Calculated properties

- CsTlF2 in Amm2: DFT (LDA) hole effective mass (harmonic mean over directions) 0.718 m0
- HfSn2PtS8 in P3m1: r2SCAN+rVV10 hole effective mass (harmonic mean over directions) 2.095 m0, median energy of optical excitations 4.787 eV